According to PBEsol, KI2 (space group No. 12) has a mean distance from the K site to its 9 nearest neighbours of 3.839 Å.